- α-cristobalite SiO2(101) surface with 4.9 single silanol groups per nm², band of the O-H stretch of weakly hydrogen-bonded OH bonded to Si (mixed with the O-H stretch of OH bonded to Si; the higher in wavenumber of 2 such; one mode per cell) at the reacting site after the step O-SiMe3* + AlMe3 → O-AlMe2* + SiMe4 (earlier: SiMe3(NMe2) binds at O-H and loses NMe2 as HNMe2), 1.6 nm² surface cell: r²SCAN+rVV10 (remark: not checked against measurements; the product may have lower forms) out-of-plane IR intensity per cell 32 km/mol
- ZrO2(-111) (monoclinic, hydroxylated, 4.5 bridging OH/nm²), band of the O-H stretch of OH bonded to Hf and two Zr (one mode per cell) at the reacting site after the step O-H* + O-HfCl3* → (O)2HfCl2* + HCl (earlier: HfCl4 binds at O-H and loses Cl as HCl), 1.3 nm² surface cell: GGA-PBEsol (remark: not checked against measurements; the product may have lower forms) out-of-plane IR intensity per cell 7.3 km/mol
- hydroxylated α-Al2O3(0001) slab bearing 15.3 bridging OH per square nanometer of surface, band of the symmetric Hf-O stretch of O bonded to C and Hf (mixed with the motion of the slab's own bonds; one mode per cell) at the reacting site after the step O-H* + Hf(OMe)4 → O-Hf(OMe)3* + MeOH, 1.4 nm² surface cell: r²SCAN+rVV10 (remark: not checked against measurements; the product may have lower forms; less sure, as it couples to atoms that were held) out-of-plane IR intensity per cell 1.7 km/mol
- clean Mo(110), band of the antisymmetric deformation of CH3 bonded to three Mo (the higher in wavenumber of 2 such; one mode per cell) at the reacting site before the step Me* → CH2* + H* (earlier: Me is adsorbed alone), 1.1 nm² surface cell: r²SCAN+rVV10 (remark: not checked against measurements) out-of-plane IR intensity per cell 0.0 km/mol
- Ir(111), with a quarter layer of O in fcc hollows (2×2), band of the skeletal bend at CH bonded to two C and Ir (the 4th highest in wavenumber of 4 such; 2 modes per cell) at the reacting site after the step RuCp2 → Ru(C5H5)* + C5H5*, 1.0 nm² cell: r²SCAN+rVV10 (remark: not checked against measurements; the product may have lower forms) out-of-plane IR intensity per cell 0.0 km/mol
- OH-covered monoclinic HfO2(-111) (2.3 terminal OH nm⁻², 2.3 bridging OH nm⁻²), band of the O-H stretch of hydrogen-bonded OH bonded to Hf and In (one mode per cell) at the reacting site after the step O-H* + InMe3 → O-InMe2* + CH4, 1.3 nm² surface cell: GGA-PBEsol (remark: not checked against measurements; another conformer than in r2SCAN+rVV10; noisy force constants; the product may have lower forms) out-of-plane IR intensity per cell 0.6 km/mol
- (0001)-oriented β-Si3N4 with 6.0 NH2 and 6.0 NH surface species per nm², band of the C-O stretch of CO bonded to Ru (the lower in wavenumber of 2 such; one mode per cell) at the reacting site after the step Ru(chd)(CO)3 → Ru(chd)(CO)2* + CO (chd = 1,3-cyclohexadiene), 1.5 nm² surface cell: GGA-PBEsol (remark: not checked against measurements; the product may have lower forms) out-of-plane IR intensity per cell 1.7 km/mol
- zincblende ZnS(110) surface with one H2S adsorbed per surface Zn atom and 1/3 of the molecules dissociated to SH + H, band of the S-H stretch of hydrogen-bonded SH2 bonded to Zn (the lower in wavenumber of 2 such; one mode per cell) at the reacting site before the step S-H* + MoO2Cl2 → S-MoO2Cl* + HCl, 1.2 nm² surface cell: rev-vdW-DF2 (remark: not checked against measurements) out-of-plane IR intensity per cell 43 km/mol
- a-InGaZnO4 surface at a coverage of 6.9 OH/nm², band of the rock of CH3 bonded to C (mixed with the twist of CH2 bonded to C and Zn; the higher in wavenumber of 2 such; one mode per cell) at the reacting site after the step O-H* + ZnEt2 → O-ZnEt* + C2H6, 1.2 nm² surface cell: GGA-PBEsol (remark: not checked against measurements; one small patch, and a learned potential made the glass; the product may have lower forms; rough, from few k-points) I_IR per cell (in-plane, x + y) 2.9 km/mol
- (110)-oriented silicon with hydrogen surface termination outside the reaction site, band of the bend of SiH bonded to Ge (mixed with the bend of H bonded to two Si; one mode per cell) at the reacting site after the step SiH2Cl* → SiH* + HCl(g) (at two bonded surface atoms (Ge-SiH2Cl and Ge-H)), 1.3 nm² surface cell: r²SCAN+rVV10 (remark: not checked against measurements; the product may have lower forms) out-of-plane IR intensity per cell 2.7 km/mol
- (111) surface of MgO, hydroxylated with 13.1 bridging OH per nm², band of the rock of CH3 bonded to N (the highest in wavenumber of 3 such; 3 modes per cell) at the reacting site after the step O-H* + Hf(NMe2)4 → O-Hf(NMe2)3* + HNMe2, 0.9 nm² surface cell: GGA-PBEsol (remark: not checked against measurements; the product may have lower forms; rough, from few k-points) I_IR per cell (in-plane, x + y) 210 km/mol
- GaN(10-10), with one NH2 on each top Ga and one H on each top N, band of the N-H stretch of hydrogen-bonded NH2 bonded to Ga (one mode per cell) at the reacting site after the step N-H* + SiMe3(NMe2) → N-SiMe3* + HNMe2, 1.0 nm² cell: rev-vdW-DF2 (remark: not checked against measurements; the product may have lower forms) out-of-plane IR intensity per cell 0.2 km/mol